initially bare Si(100), with buckled dimers (p(2×2)), after adding 10.2 Cl per nm², one impact of a neutral 25 eV Ar atom, incident along the normal, on a line that passes 1.95 Å from Cl 1.1 Å below the top and 1.75 Å from Si 4.3 Å below the top, slab at 0 K by r2SCAN meta-GGA (remark: not checked against measurements; a longer run might end differently; one trajectory, not a mean) => lasting change in total energy on going from the undisturbed target and free incident particle to the relaxed target plus any departed particles at rest 0.79 eV